Calculated properties

calcium beryllium selenide CaBe11Se12 (R-3c, #167) | HSE06 | calculated bandgap energy: 2.94 eV